Simulation summary

* Ni2Al3 in P-3m1, trigonal, freestanding (11-20) thin film (t = 0.8 nm), number of atomic layers: 4, T: 300 K, transport axis: [0001]: RPBE on rescaled r2SCAN geometries (remark: not checked against measurements) ballistic-limit G/W (chemical potential shift Δμ = -0.2 eV) 7.13 G₀/nm, ballistic-limit G/W (chemical potential shift Δμ = -0.1 eV) 6.55 G₀/nm, ballistic-limit G/W (chemical potential shift Δμ = +0.1 eV) 6.60 G₀/nm, ballistic-limit G/W (chemical potential shift Δμ = +0.2 eV) 6.54 G₀/nm
* monoclinic ZrO2, substitutional palladium on the zirconium site (Pd_Zr), total magnetic moment 0 μB for q = -2 and 1 μB for q = -3: HISS (remark: the host also self-traps holes; from an extrapolated curve; such barriers missed their lab check, and real ones can be far lower) classical hole capture barrier at charge -3 from the configuration coordinate diagram 2.09 eV
* bare Cu(111), C atom (in CO; bonded to O, and to 3 Cu of the surface) of the adsorbed product of the step W(CO)6 → W(CO)5* + CO*, coverage 1.14 per nm²: PBEsol ΔSCF on r2SCAN+rVV10 geometries (remark: its lab check passed, but had no case like this; the product may have lower forms) C 1s core-level binding energy relative to EF (calibrated against one experimental peak) 285.75 eV
* In-Ga-Zn oxide (amorphous, 5:1:3 metal atomic ratio), In atom (bonded to 5 O at 2.09 to 2.21 Å), defect-free, melt-quenched sample 5: DFT-r2SCAN (remark: such values missed their lab check, which had only other elements; a learned potential made the glass) ¹¹⁵In NMR quadrupolar coupling parameter C_Q 232 MHz, η (EFG) 0.61
* Ga in place of one N atom in the top plane of the TiN(100) surface, Ga relaxes off the site: r2SCAN+rVV10 on rescaled rev-vdW-DF2 geometries (remark: the same calculation in rev-vdW-DF2 missed its lab check on pure metals; run without spin, though it may be magnetic) ΔE_sub, N replaced by Ga, references gaseous GaH3 − 3/2 H2 (for Ga) and gaseous NH3 − 3/2 H2 (for N) 0.72 eV, impurity segregation energy, E(this site) − E(same site type 4.3 Å deep) -4.64 eV
* InGaZnO4 with an amorphous structure, reaction In-O + NH3 → In-NH2 + H-O of one molecule with one In-O bond, site: one bond selected for low TS energy, length: 2.09 Å, attacked In neighbours: 5 O, leaving O neighbours: 1 Zn + 2 In, angles to the bond at O: 93°, 132°: PBE0-D3(BJ) on r2SCAN+rVV10 geometries (remark: a learned potential made the glass; a higher saddle may lie on the way) calculated Γ-point band gap of the cell at the transition state 3.03 eV
* rutile SnO2 in P4_2/mnm, tetragonal, complex formed by substitutional zinc on the tin site and substitutional zinc on the tin site (Zn_Sn–Zn_Sn), charge -3, spin 1/2, about Cs symmetry, nucleus: Sn with 6 O at 2.01 to 2.10 Å, 3.69 Å from the atom with the most spin: r2SCAN on HSE06 geometries (remark: the isotropic part lacks core polarization) Fermi contact term of the ¹¹⁹Sn hyperfine interaction 19.1 MHz, anisotropic ¹¹⁹Sn hyperfine coupling constant b (A∥ = a + 2b) -0.41 MHz
* pristine GaN (10-10) facet, surface Ga atom (bonded to 3 N, and to C of the adsorbate; 0.1 Å above the adsorbate-free surface's top heavy atom; one of 2 alike) beside reacted AlEt3 (split into C2H5Al (on Ga and N) and 2 × C2H5 (on Ga)), surface coverage 1.01 nm⁻²: PBEsol ΔSCF on r2SCAN+rVV10 geometries (remark: its lab check passed, but had no case like this; other products may be lower) binding energy offset of the gallium 2p3/2 photoemission peak from the substrate's own peak -0.03 eV
* aqueous [Ru(C2H7NO)2(H2O)2]²⁺, octahedral, singlet, ligand bound by 2 alcohol OH and 2 amine N, protonated at coordinated alcohol O ×2; ligand, in any protonation state: ethanolamine: ωB97M-V/SMD//B3LYP-D4 with no outer waters highest occupied MO energy -8.092 eV, LUMO level (possibly a diffuse orbital) 0.555 eV, implicit-solvent free energy of solvation -792.4 kJ/mol, molecular dipole moment referenced to the center of mass 0.86 D
* Si(001)-(2×1) slab with the remaining surface sites passivated by hydrogen, band of the antisymmetric deformation of SiH3 bonded to Si (2 modes per cell) at the reacting site after the step SiH3Cl(g) → SiH3* + Cl* (at the two atoms of one dimer (bare Si and bare Si)), 2.4 nm² per periodic cell: rev-vdW-DF2 (remark: the product may have lower forms) ω_harm (intensity-weighted mean) 904 cm^-1
* (111)-oriented CoSi2 with a bare surface ending in the atomic planes Si, Co, Si, I atom (in I2Si; bonded to Si) of reacted SiI4 (split into I2Si (on Co and Si) and 2 × I (on Co and Si)), surface coverage 0.91 nm⁻²: r2SCAN ΔSCF on r2SCAN+rVV10 geometries (remark: its lab check passed, but had no case like this; other products may be lower) I 3d5/2 core-level binding energy relative to EF (calibrated against one experimental peak) 619.74 eV
* Al in Fm-3m, cubic, substitutional Ru-Ru pair on Al sites, separated by 3.12 Å, their lattice sites by 2.82 Å, 4 host atoms adjacent to both, 108-site supercell: RPBE on rescaled r2SCAN geometries (remark: the same calculation in r2SCAN missed its lab check on indium's pairs in Cu and Ag; the interaction reaches far, so further shells and periodic images may matter; may not be converged with the k-mesh) binding energy of the complex (positive if association is favoured) 0.065 eV
* clean InAs(110) slab, etch step (*AsH)(*Cl)InCl2 → the surface without it + InCl3(g) (InCl3 leaving; once the site has reacted with 3 HCl), 1.57 nm² slab cell: r2SCAN+rVV10 (remark: not checked against measurements) energy change of reaction through to fully separated products 1.86 eV, desorption energy of the volatile product 1.86 eV
* 3C-SiC in F-43m, Pt on Si's site, 3C polytype, charge -1, spin 3/2, about Td symmetry, nucleus: Pt with 4 C at 2.07 Å, part of the defect and with the most spin: DFT-HSE06 (remark: transition-metal guests' couplings missed their lab check; much of the isotropic part may be the PAW potential's error; the orbital term is left out, and may be large) smallest-magnitude principal value of the ¹⁹⁵Pt hyperfine tensor -496 MHz, ¹⁹⁵Pt principal hyperfine coupling constant (second largest in magnitude) -496 MHz, principal component of A(¹⁹⁵Pt) with the largest absolute value -496 MHz, ¹⁹⁵Pt isotropic hyperfine coupling, core-polarization part -376 MHz
* the product complex of the gas-phase ligand exchange Co(tmeda)Cl2 + Zn(C2H5)2 → Co(tmeda)(C2H5)Cl + Zn(C2H5)Cl, quartet; tmeda: tetramethylethylenediamine: ωB97M-V//ωB97X-D3(BJ) (remark: not checked against measurements) enthalpy minus the summed enthalpies of the isolated reactants, all at 298 K -44.3 kJ/mol
* WC in P-6m2, hexagonal, hafnium impurity atoms dissolved, chemical potentials bounded by the elemental phases or spontaneous vacancy formation, competing compounds not considered: optB86b-vdW on r2SCAN geometries (remark: the same calculation in r2SCAN missed its lab check; may not be converged with the cell's size; this route is in doubt) equilibrium activation energy for diffusion by the W vacancy mechanism, relative to its most stable site (W-rich limit) 9.90 eV, activation energy for W-vacancy-mediated diffusion at equilibrium under C-rich conditions, referenced to the most stable site 9.41 eV
* otherwise H-covered diamond(001)-2×1, reaction C2H2(g) → C2H2* (addition to dangling bonds; one C atom bonds to each site) at the two atoms of one dimer (bare C and bare C), 1.01 nm² cell: r2SCAN+rVV10 newly formed C–C bond length in the product (shorter of two) 1.52 Å, product r(C–C), max of 2 new bonds 1.52 Å
* ZnF2(110) with one added ZnF2 unit, ligand transfer F* + Sn(acac)2 → acac* + SnF(acac), which hands acac to the added Zn atom (originally bonded to 5 F), 1.65 nm² cell: HSE06-D3(BJ)//r2SCAN+rVV10 (remark: not checked against measurements) energy of reaction between the separated reactants and the separated products -1.17 eV, ΔE_rxn (separated reactants → adsorbed products, before desorption) -1.55 eV, desorption energy of the volatile product 0.38 eV
* bare (1-102) surface of α-Al2O3, etch step CHF3(g) → CHF2 (on 1 Al and 1 O) + F (on 1 Al) (CHF3 breaking its C-F bond), A_cell = 1.22 nm²: rev-vdW-DF2//r2SCAN+rVV10 (remark: not checked against measurements) E_ads = E(surface + reactant) − E(surface) − E(reactant) -0.62 eV, energy of the product state with respect to the non-interacting reactants -1.72 eV
* Nb in Im-3m, cubic, Ti_Nb-O_i pair, 108-site cell, d_pair = 1.95 Å, 4 host neighbors in common, CN(O–Nb) = 5: PBEsol on rescaled r2SCAN geometries (remark: not checked against measurements) binding energy of the complex (positive if association is favoured) 0.541 eV
* amorphous In-Ga oxide (In:Ga = 1:2), Ga atom (bonded to 4 O; 3.04 Å from the defect) at an O vacancy holding two H (charge +2; as one H on metal and a hydroxyl; the missing O was bonded to 1 In and 2 Ga; nearest metals Ga at 1.9 Å, In at 2.2 Å, Ga at 2.5 Å, Ga at 2.8 Å and Ga at 3.6 Å): LAK on r2SCAN geometries (remark: such values missed their lab check; a learned potential made the glass) ⁷¹Ga quadrupole coupling constant (C_Q) -16.2 MHz
* zinc-blende GaP, complex formed by substitutional cadmium on the gallium site and substitutional cadmium on the gallium site (Cd_Ga–Cd_Ga), charge -1, spin 1/2, about C2v symmetry, nucleus: P with 2 Ga at 2.30 Å and 2 Cd at 2.52 Å, with the most spin: r2SCAN on HSE06 geometries (remark: the isotropic part lacks core polarization) ³¹P isotropic hyperfine interaction a_iso 107 MHz, dipolar ³¹P hyperfine coupling T (A∥ = A_iso + 2T) 106 MHz
* In-Ga-Zn oxide (amorphous, 2:1:3 metal atomic ratio), O atom (bonded to 4 Zn; 2.80 Å from the defect) at an O vacancy (charge 0; the missing O was bonded to 1 In and 2 Zn; nearest metals Zn at 1.2 Å, In at 1.8 Å, Zn at 2.5 Å, Zn at 3.3 Å and Zn at 3.3 Å): HSE06 on r2SCAN geometries (remark: such values missed their lab check; a learned potential made the glass) ¹⁷O QCC (C_Q) 1.47 MHz
* reaction Hf(NH3)CpCl* → Hf(NH3)(Cp)* + Cl* on Hf/N-terminated HfN(100): harmonic transition-state theory on optB88-vdW//rev-vdW-DF2 (remark: the same calculation in rev-vdW-DF2 missed its lab check on barriers) base-10 logarithm of the forward reaction rate constant in s⁻¹ at 200 °C 7.8, base-10 logarithm of the forward reaction rate constant in s⁻¹ at 300 °C 8.7, base-10 logarithm of the forward reaction rate constant in s⁻¹ at 400 °C 9.3